Computed values

CoLiCl$_{3}$ (Cmc2$_{1}$, #36) (ferromagnetically ordered) was studied in TASK, where its magnetic moment equals 0.60 μB/atom.
Within HSE06, MoCr$_{2}$Te$_{6}$ (C2/m, #12) (remark: doubtful) is found to have a magnetic moment of 0.44 μB/atom.
Within PBEsol, Mn6In2N (P4/mmm) is found to have a magnetic moment of 1.22 μB/atom.
AgCoFeV (Pmmm, #47) was studied in LDA (remark: doubtful), where its magnetic moment equals 0.23 μB/atom.
V$_{3}$Se$_{4}$Te$_{2}$ (P$\bar{6}$m2, #187) was studied in HSE06+D3(BJ), where its magnetic moment equals 0.36 μB/atom.
Within r²SCAN, NiSrO$_{3}$ (Pm$\bar{3}$m, #221) (remark: doubtful) is found to have a magnetic moment of 0.27 μB/atom.
CuTbC$_{2}$ (Amm2, #38) was studied in r²SCAN, where its magnetic moment equals 1.50 μB/atom.
Within SCAN, MoCsSO$_{6}$ (P312, #149) is found to have a magnetic moment of 0.11 μB/atom.
Au$_{3}$CuNi$_{8}$ (P$\bar{6}$m2, #187) (P = 1.5 GPa) was studied in GAM (remark: doubtful), where its magnetic moment equals 0.36 μB/atom.
Within PBEsol, Pt$_{2}$CoW (I4/mmm, #139) (magnetic moments reversed on every other (001) plane) is found to have a magnetic moment of 0.00 μB/atom.
Within PBEsol, Ni$_{4}$Pd$_{3}$Co (I4/mmm, #139) is found to have a magnetic moment of 0.69 μB/atom.
CrCsTe$_{2}$ (R3m, #160) (P = 2 GPa) was studied in MN15, where its magnetic moment equals 0.75 μB/atom.